We ran r²SCAN+rVV10 on Cd-doped rock-salt MgO (2 Cd replacing Mg in 16 formula units) (one quasi-random cell, stress-free, space group Fmmm) (remark: not checked against measurements) and found that its effective coordination number (ECN) of magnesium is 5.9, its maximum Mg displacement from the ideal position is 0.05 angstrom and its maximum O displacement from the ideal position is 0.17 angstrom. We ran TASK on IrTa (space group Pmma) (remark: not checked against measurements; the lattice has imaginary phonons at 295 K in one or more functionals) and found that its Fermi surface area (both spin channels included) is 34.1 Å⁻², its v$_F$ (Fermi-surface average) is 5.64 ×10⁵ m/s and its density of states at the Fermi level is 0.665 states/(eV atom). When a Hg-for-Ga substitution (HgGa) in zincblende GaP (space group F$\bar{4}$3m) (charge 0, spin 1/2, about Cs symmetry, nucleus: P with 3 Ga at 2.33 to 2.34 Å and 1 Hg at 2.54 Å, with the most spin) is calculated with HSE06 (remark: probably depends on the cell's size; sensitive to the k-mesh; the isotropic part lacks core polarization), the ³¹P principal hyperfine coupling constant (smallest in magnitude) is -10.1 MHz, the ³¹P hyperfine parameter A$_{yy}$ (principal value of intermediate magnitude) is -10.9 MHz and the ³¹P principal hyperfine coupling constant (largest in magnitude) is 229 MHz. When the Al–F complex (AlGa–FN) in alpha-GaN (charge +1, spin 1/2, about Cs symmetry, nucleus: F with 1 Al at 1.81 Å, part of the defect, 2.66 Å from the atom with the most spin) is calculated with r²SCAN on HSE06 geometries (remark: this charge is never the stable one), the net unpaired spin inside the atomic Voronoi polyhedron is 0.127 electrons. When a Pb-for-C substitution (PbC) in zincblende CSi (charge +3, 3 unpaired electrons, no free-carrier scattering, 1e20 defects/cm³, 300 K, relaxation-time approximation) is calculated with PBEsol (partly with r²SCAN force constants) + T-matrix and Boltzmann transport (remark: the same calculation in r2SCAN missed its lab check on dopants that give free carriers; the defect's scattering is probably a little low; leaves out scattering by the defect's spin or reorientation; from a small supercell, whose images affect the defect strongly), the frequency below which phonons contribute 50% of κ$_L$ is 5.3 THz and the MFP below which phonons contribute 50% of the lattice thermal conductivity is 150 nm. When the reaction CH2OH* → HCHO* + H* on Rh(100) is calculated with harmonic transition-state theory on r²SCAN+rVV10//rev-vdW-DF2 (remark: the same calculation in rev-vdW-DF2 missed its lab check on barriers), the decadic logarithm of the forward rate coefficient in s⁻¹ at 200 °C is 8.2, the decadic logarithm of the forward rate coefficient in s⁻¹ at 300 °C is 9.0, the decadic logarithm of the forward rate coefficient in s⁻¹ at 400 °C is 9.6 and the log10 of the backward rate constant in site⁻¹ s⁻¹ at 300 °C and unit coverages is 2.2. We ran harmonic transition-state theory on RPBE//rev-vdW-DF2 on the reaction AlH(CH3)2* → AlH(CH3)* + CH3* on Al-terminated RuAl(100) precovered with 13.0 F per nm² (1.07 nm² cell) (remark: the surface itself rearranges; the barrier may be too high, as the path starts above the reactants' lowest state; the saddle has no imaginary mode on a rigid slab; the layer rearranges into a higher form than its reference, and a lower one may exist; the saddle is mainly another motion than the bond's breaking) and found that its decadic logarithm of the forward rate coefficient in s⁻¹ at 200 °C is -6.9, its decadic logarithm of the forward rate coefficient in s⁻¹ at 300 °C is -3.9 and its decadic logarithm of the forward rate coefficient in s⁻¹ at 400 °C is -1.7. When the band of the antisymmetric C-H stretch of CH3 bonded to N (2 modes per cell) at the reacting site before the step NMe2* → MeN=CH2* + H* (earlier: NMe2 is adsorbed alone) on bare Mo(110) surface (1.1 nm² cell) is calculated with rev-vdW-DF2 (remark: not checked against measurements), the out-of-plane IR intensity per cell is 1.7 km/mol. We ran RPBE on a Bi monomer at a close-packed step on Au(100) and found that its step attachment energy at the ascending step edge, relative to the terrace (negative if bound to the step) is 0.100 eV. We ran HSE06 on H_i near the HfO$_2$/GaN(0001) interface (2.4 Å into the GaN from interface 2, the N face, (000-1), of GaN against HfO2, bonded to 1 N at charge +1, bonded to 3 Ga at charge -1) (remark: one site in one model) and found that its total spin moment in charge state -1 is 0.00 μ_B, its d(H–Ga), shortest bond of the H atom, q = -1 is 1.751 angstrom and its IAO charge of the H atom, charge state -1 is -0.22 e. When a Cl atom (bonded to 3 Ta of the surface) of reacted SiMe3Cl (split into C3H9Si (on Ta) and Cl (on Ta)) on pristine Ta(110) (coverage 0.81 per nm²) is calculated with r²SCAN ΔSCF on r²SCAN+rVV10 geometries (remark: its lab check passed, but had no case like this; other products may be lower), the binding energy of the Cl 2p3/2 photoemission line (zero at the Fermi level, calibrated using one measured line) is 199.80 eV. When GaAlAs$_2$:Si (P-4m2, 6.25% of As sites, [Si] = 1.4×10²¹ cm⁻³) (ordered alloy, periodic array of neutral dopants, at the undoped r2SCAN lattice, no spin-orbit coupling) is calculated with r2SCAN (remark: the same calculation in HSE06 missed its lab check), the calculated band gap change of the undoped host at the same hole concentration in a jellium background is 0.026 eV, the absorption-edge upshift ΔE (undoped host + jellium, same hole concentration p) is 0.409 eV, the hole effective mass from the plasma frequency (undoped host in jellium, same p) is 0.514 m0 and the unscreened plasma energy of the undoped host at the same hole concentration with a jellium background is 1.92 eV.